First-principles data

low-density amorphous structure of InGaZnO$_4$ at 5.24 grams per cubic centimetre, O atom (bonded to 2 Ga and 1 Zn; 3.15 Å from the defect) at an O vacancy (charge 0; the missing O was bonded to 2 Ga and 1 Zn; nearest metals Ga at 1.5 Å, Ga at 1.6 Å, Zn at 1.9 Å, Zn at 3.1 Å and Ga at 3.7 Å) by HSE06 on r2SCAN geometries (remark: such values missed their lab check; a learned potential made the glass) → nuclear quadrupole coupling constant C_Q of ¹⁷O 4.28 MHz